molybdenum [Im-3m], uniaxial tension along [100] superimposed on a constant hydrostatic tensile stress of 2 GPa, other stress components relaxed, stress and strain relative to the hydrostatic state by r2SCAN -> distance between the Mo-Mo neighbours that the load stretches most (at 12.5% tensile strain) 3.554 Å, distance between the Mo-Mo neighbours that the load stretches most (at 15% tensile strain) 3.633 Å
Al(CH3) adspecies on the Al termination of RuAl(100) by optB88-vdW//rev-vdW-DF2 (remark: the same calculation in rev-vdW-DF2 missed its lab check) -> formation energy (against Al(s), CH4(g) and H2(g)) 0.99 eV
AlMeCl2 adsorbed on bare TiN(100), associative (non-dissociative) adsorption at 0.86 nm⁻² by rev-vdW-DF2 -> shortest bond from adsorbate Al to surface N 1.91 Å
pre-reaction complex of the gas-phase silylation ScCl3 + SiH4 → Sc(SiH3)Cl2 + HCl, singlet spin state by ωB97M-V//ωB97X-D3(BJ) (remark: not checked against measurements) -> enthalpy at 298 K relative to the separated reactants -38.7 kJ/mol
decomposition CH3CCH* → CH3CC* + H* over MnP-structured RhSi (011), Si termination, axes b < a < c by harmonic transition-state theory on r2SCAN+rVV10//rev-vdW-DF2 (remark: the same calculation in rev-vdW-DF2 missed its lab check on barriers) -> log10 of the forward rate constant in s⁻¹ (200 °C) 1.9, log10 of the forward rate constant in s⁻¹ (300 °C) 3.9, log10 of the forward rate constant in s⁻¹ (400 °C) 5.3, log10 of the backward rate constant in s⁻¹ (300 °C, per site at unit coverages) 7.8, log10 of the reaction probability per collision from the gas (300 °C) 0.0
amorphous In-Ga mixed oxide with a molar In-to-Ga ratio of 1:2, In atom (with a share of the trapped electrons; neighbours O at 2.10, 2.14, 2.39 and 2.49 Å; nearest metal Ga at 2.75 Å; 1.9 Å from the defect) at an O vacancy (charge 0; the missing O was bonded to 2 In and 1 Ga; nearest metals Ga at 1.6 Å, In at 1.9 Å, In at 2.4 Å, Ga at 3.0 Å and Ga at 3.4 Å) by r2SCAN (remark: not checked against measurements; a learned potential made the glass; with the core hole its sign may differ) -> initial-state In 1s binding-energy shift (relative to its element's mean in the defect-free film) 0.23 eV, initial-state In 1s binding-energy shift (relative to the same atom without the defect) 0.12 eV
gas-phase reaction SiEt4 → SiHEt3 + C2H4 by PBE0-D3(BJ) -> magnitude of the transition state's imaginary frequency 829 cm-1, C-H distance in the transition state (breaking bond) 1.416 Å, Si-C distance in the transition state (breaking bond) 2.313 Å, Si-H distance in the transition state (forming bond) 1.625 Å
In-site-doped InAs (F-43m) with 6.6×10²⁰ Zn atoms per cm³ (3.7% of that sublattice), neutral dopants in a periodic supercell, lattice constants fixed at the undoped r2SCAN+rVV10 values, without SOC by TASK on r2SCAN geometries (remark: not checked against measurements) -> Fermi level below the valence band edge (undoped host with as many holes in jellium) 0.209 eV
hydrogenated amorphous silicon carbide (SiC:H) with 42% H (modelled as Si40C44H60), reaction Si-Si + HF → Si-F + H-Si of one molecule with one Si-Si bond, at one 2.47 Å bond picked for a low transition state, with the attacked Si bonded to 3 C and 1 Si, and the leaving Si to 3 C and 1 Si at angles of 101°, 110° and 119° to the bond by PBE0-D3(BJ) on r2SCAN+rVV10 geometries (remark: the glass is a bond-switching model) -> calculated gap of the cell at Γ (before the molecule comes) 4.67 eV, calculated gap of the cell at Γ (with the molecule beside it, before it reacts) 4.67 eV, calculated gap of the cell at Γ (at the transition state) 4.71 eV, calculated gap of the cell at Γ (in the product) 4.75 eV
Ge dangling bond back-bonded to three Ge atoms near the GeO2/Ge(001) interface, 1.5 Å into the Ge from interface 2, total charge 0, reaction: Ge-H → bare Ge + H in a nearby bond by HISS (remark: one path at one site in one model; may include a change elsewhere in the stack; more than one step, with one saddle converged; the products have a lower arrangement; not checked against measurements) -> reverse barrier 0.57 eV
amorphous 5:1:6 indium-gallium-zinc oxide, Zn atom (bonded to 4 O; 2.61 Å from the defect) at an O vacancy holding one H (charge +1; as H on metal; the missing O was bonded to 2 In and 2 Zn; nearest metals Zn at 2.2 Å, In at 2.2 Å, Zn at 2.6 Å, Zn at 2.6 Å and In at 2.7 Å) by LAK on r2SCAN geometries (remark: such values missed their lab check; a learned potential made the glass) -> quadrupole coupling C_Q of ⁶⁷Zn 16.9 MHz
reactant complex of the gas-phase oxidative addition Rh(acac) + H2O → RhH(acac)(OH), triplet; acac: acetylacetonate by ωB97X-D3(BJ) -> O-H distance (bond that the reaction breaks) 0.97 Å, O-H Mayer bond order (bond that the reaction breaks) 0.96, Rh-O distance (bond that the reaction forms) 2.31 Å, Rh-O Mayer bond order (bond that the reaction forms) 0.27, Rh-H distance (bond that the reaction forms) 2.50 Å, Rh-H Mayer bond order (bond that the reaction forms) 0.00
vacuum-separated HfO2 (-101) slab containing 8 cation layers and constructed from the monoclinic structure (space group P21/c), 1 O per face in a 35 Å² surface unit cell, each replaced with 2 F by r2SCAN+rVV10 (remark: not checked against measurements) -> mean bond length of F bound to 1 cation (at the surface) 1.89 Å, mean Bader charge of F bound to 1 cation (at the surface) -0.68 e, mean bond length of F bound to 2 cations (at the surface) 2.17 Å, mean Bader charge of F bound to 2 cations (at the surface) -0.75 e, mean bond length of O bound to 3 cations (at the surface) 2.09 Å, mean Bader charge of O bound to 3 cations (at the surface) -1.30 e
YNi4B [P6/mmm], r2SCAN structure by r2SCAN with spin–orbit coupling + Boltzmann transport with a constant relaxation time (remark: the same calculation in r2SCAN missed its lab check on Hall coefficients for a constant mean free path; a component's sign depends on the scattering that is assumed; so anisotropic that a polycrystal's value can lie far from the mean) -> ordinary weak-field Hall coefficient at 295 K (negative if electron-like) (field along a) 2.44 ×10⁻¹⁰ m³/C, ordinary weak-field Hall coefficient at 295 K (negative if electron-like) (field along c) 2.80 ×10⁻¹⁰ m³/C, ordinary weak-field Hall coefficient at 295 K (negative if electron-like) (averaged over directions) 2.56 ×10⁻¹⁰ m³/C
surface-hydroxylated (0001) α-Al2O3 (areal density of bridging OH = 15.3 nm⁻²), Zr atom (in Cl3Zr; bonded to 3 Cl, and to 3 O of the surface) of the adsorbed product of the step O-H* + ZrCl4 → O-ZrCl3* + HCl, at a coverage of 0.73/nm² by r2SCAN ΔSCF on r2SCAN+rVV10 geometries (remark: not checked against measurements; the product may have lower forms; less sure for a transition metal in a compound) -> core-level Zr 3d5/2 binding-energy shift (relative to Zr bonded to 4 Cl in gaseous ZrCl4) -3.05 eV, initial-state part of the Zr 3d5/2 shift (relative to Zr bonded to 4 Cl in gaseous ZrCl4) -2.15 eV, final-state (screening) part of the Zr 3d5/2 shift (relative to Zr bonded to 4 Cl in gaseous ZrCl4) -0.90 eV
O vacancy occupied by two H in amorphous In-Ga-Zn oxide with In:Ga:Zn = 4:2:3, no. of sampled sites that can trap electrons: 6, Fermi level position: CBM by HSE06 (remark: a learned potential made the glass; not checked against measurements) -> share of sites whose stable charge is +2 100 %
gaseous triaz⁺, cation of: the neutral radical of the 1,3-diisopropyltriazenido ligand by ωB97M-V//ωB97X-D3(BJ) -> ground-state spin multiplicity 1
clean Si(100)-p(2×2) with buckled dimers, one impact of a neutral 5 eV Cl atom, normal impact on a slab at 0 K, aimed 0.1 Å away from the topmost Si, with a top Si atom 0.10 Å off the incident axis and another Si, 1.4 Å deep, 1.82 Å off it, taken when the force acting on the projectile is strongest by r2SCAN molecular dynamics (remark: one trajectory, not a mean) -> force on the projectile 24.8 eV/Å, distance from the projectile to the nearest Si atom 1.60 Å, depth of the projectile (below the host's highest atom, negative above it) -1.54 Å, kinetic energy of the projectile 2.37 eV
chlorine transfer from adsorbed Ta(NH)Cl to the N-terminated ε-TaN(10-11) surface to form adsorbed Ta(NH) by r2SCAN+rVV10//rev-vdW-DF2 (remark: the same calculation in rev-vdW-DF2 missed its lab check) -> activation barrier from the adsorbed reactant 0.67 eV
amorphous Ga-Zn mixed oxide with a molar Ga-to-Zn ratio of 1:2, Zn atom (neighbours O at 1.95, 1.96, 2.02 and 2.10 Å; H at 1.86 Å; nearest metal Zn at 2.88 Å; 1.86 Å from the defect) at interstitial H (charge 0; as H on metal; nearest metals Zn at 1.9 Å, Zn at 1.9 Å, Zn at 2.8 Å, Ga at 2.9 Å and Ga at 3.4 Å) by r2SCAN (remark: a learned potential made the glass; the structure isn't a minimum in HSE06; this form is never the stable one in HSE06) -> net s spin on the atom (in its PAW sphere) -0.008 electrons, net p spin on the atom (in its PAW sphere) 0.003 electrons, net d spin on the atom (in its PAW sphere) 0.051 electrons
polar dissociation of an isolated MoF5(OH) molecule to MoF5⁺ and OH⁻ by electron impact by B2GP-PLYP-D3(BJ)//ωB97X-D3(BJ) (remark: not checked against measurements) -> thermochemical threshold energy at 0 K 11.17 eV
InGaZnO4 in a low-density amorphous state at 4.75 g/cm³, O atom (bonded to 2 In and 1 Ga; 2.72 Å from the defect) at interstitial H (charge -1; as a hydroxyl; nearest metals Ga at 2.4 Å, Ga at 2.5 Å, Zn at 2.5 Å, Zn at 3.2 Å and In at 3.4 Å) by LAK on r2SCAN geometries (remark: such values missed their lab check; a learned potential made the glass; metals trap two of the electrons, and in HSE06 such forms are almost never as stable as charge +1; includes a lasting rearrangement of the glass) -> quadrupole coupling C_Q of ¹⁷O 4.01 MHz
substitutional Hf at a top-layer Ni site of the Ni-terminated δ-Ni2Si(100) surface, indexed with b < a < c by BEEF-vdW on rescaled rev-vdW-DF2 geometries (remark: the same calculation in rev-vdW-DF2 missed its lab check on pure metals; the clean slab may be magnetic) -> substitution energy (Hf taken from solid Hf, Ni returned to ferromagnetic solid Ni) 0.30 eV
bare Ru(0001) surface relative to amorphous Al2O3 with 7.2 OH nm⁻², initial uptake of tricarbonyl(trimethylenemethane)ruthenium after the inhibitor aniline (100 Pa; a full layer wherever it stays), precursor pressure of 10 Pa by transition-state theory on optB88-vdW//r2SCAN+rVV10 (no better than guessing on published processes) (remark: r2SCAN+rVV10 missed its lab check on sticking probabilities; first steps on ideal surfaces, not a film's selectivity; one patch of a glass that a learned potential made; the limits are for a further step that takes 1 s or no time; the slab has a lower form; this approach missed its lab check on selectivity; uptake on Ru(0001) may be too high) -> lower limit of log10 of the uptake rate on Ru(0001) over that on Al2O3 (150 °C) 6.6, upper limit of log10 of the uptake rate on Ru(0001) over that on Al2O3 (150 °C) 9.9